DFT results

| crystal | symmetry | method | effective mass of electrons at an angle of 9° to [10−1] [mₑ] | effective electron mass in the b direction [mₑ] | effective mass of electrons at an angle of 27° to [101] [mₑ] |
|---|---|---|---|---|---|
| Lu2MnTiO6 | P21/c | r2SCAN+U | 3.5 | 3.7 | 5.4 |